First-principles data

Calculations on InNiF3 (Pm-3m) with mBJ yield a me* of 0.69 mₑ.

Calculations on Ag2 Au3 Li1 Mg1 (C2) with r²SCAN yield a V/N of 18.4 Å3/atom.

Calculations on Hf2TlC (P63/mmc) with LAK yield a computed bandgap of 0.00 eV.

Calculations on PtAu15 (P-6m2) with EAM (force field) yield a Hill shear modulus of 28.63 GPa, a Hill-averaged Young's modulus of 81.21 GPa, an elastic constant C11 of 211.8 GPa, an elastic constant C12 of 155.2 GPa, an elastic constant C13 of 131.8 GPa and an elastic constant C33 of 230.5 GPa.

Calculations on Lu3ZrAs4 (Cmmm) with PET-OMat-S (machine-learned potential) yield a bulk modulus B of 89 GPa.

Calculations on Cu2 Hg1 Se2 Si1 Te2 (Aem2) with PET-MAD-S 1.6 (machine-learned potential) yield a V/N of 25.4 Å3/atom.

Calculations on C1 Ge3 Si4 (P3m1) with SevenNet-l3i5 (machine-learned potential) yield an E_f of 0.26 eV per atom.

With PBEsol+DMFT, we obtain for Ge4 Mn1 Ni3 Y2 (P-4m2) (ε_biax = -2.4% in the (001) plane) a largest local d moment surviving at long times in the paramagnet of 2.892 μB and a largest unscreened (instantaneous) d-shell local moment of 3.219 μB.

Calculations on Cu4Se3 (I41/amd) with GGA-PBEsol (remark: doubtful: the average over energy may be far from the value at the Fermi level itself, and can even change the other way) yield a DOS within ~0.4 eV of EF of 0.381 states/eV per atom.

Calculations on Ga1 Sb3 Te4 Y8 (R-3m) with MACE-MPA-0 (machine-learned potential) yield a bulk modulus B of 55 GPa.

Calculations on Al4As3Sb (R3m) (-1% uniaxial strain along [0001]) with HSE yield a me* of 0.32 mₑ.

Calculations on La1 Lu2 O7 Ta1 (Cmcm) (+1.5% biaxial (001) strain at constant perpendicular cell length) with GGA-PBEsol yield a 50th-percentile optical transition energy of 8.189 eV, an E_strain of 6.271 meV atom⁻¹ and a mean in-plane stress (negative in compression) of 5.358 GPa.

Calculations on Co1 Ni1 (Pm-3m) with r²SCAN yield a DOS within ~0.2 eV of EF of 1.105 states/eV per atom, a Fermi velocity averaged over the Fermi surface of 3.451 10⁵ m/s, a spin polarization around the Fermi energy of -73.83 % and a maximum local spin moment of 1.980 μB. In experiments on Co1 Ni1 (Fm-3m), the ordered moment is 1.8 μB (for Co, neutron diffraction).

With rMS-RPBEl, we obtain for monoclinic CaGe2O5 (ε_biax = -2.4% in the (100) plane) a computed bandgap of 3.57 eV.

With GGA-PBEsol, we obtain for Mn1 Mo1 P2 (P63/mmc) a net spin moment of 0.35 μB per atom.

Calculations on Al4 In1 N7 Sc2 (R3m) (ε_biax = -1% in the (0001) plane) with r²SCAN yield a V/N of 12.1 Å3/atom.

Calculations on Al2 S1 Te2 (Imm2) with PET-MAD-S 1.6+D3(BJ) (machine-learned potential) yield a V/N of 28.5 Å3/atom.

With HSEsol, we obtain for TiFeGa (I4mm) (on the lattice of VFeGa) a DOS within ~0.2 eV of EF of 0.478 states/eV per atom, a Fermi velocity averaged over the Fermi surface of 3.817 10⁵ m/s, a Hill shear modulus of 102.8 GPa, a Hill-averaged Young's modulus of 273.0 GPa, an elastic constant C11 of 439.7 GPa and an elastic constant C12 of 161.8 GPa.

Calculations on Cr6 V7 (R-3m) (ε_biax = +4.5% in the (0001) plane) with MACE-MPA-0 (machine-learned potential) yield an E_strain of 40.40 meV atom⁻¹ and a mean in-plane stress (negative in compression) of 10.56 GPa.

With r²SCAN, we obtain for Cd1 Co1 Ru1 V1 (P4mm) an E_f of -0.01 eV per atom.

Calculations on Hf2WTiO8 (C222) with r²SCAN yield an E_f of -3.20 eV per atom.

With HSE, we obtain for Co1 Cu1 Rb1 Te2 (I-4m2) a net spin moment of 0.60 μB per atom.

With r²SCAN, we obtain for Al2 Fe2 Pd1 Rh1 Ti2 (P-4m2) (remark: doubtful) a net spin moment of 0.12 μB per atom.

With LAK, we obtain for KGdRu2O6 (P4/mmm) (on the lattice of KLaRu2O6) a computed bandgap of 0.00 eV.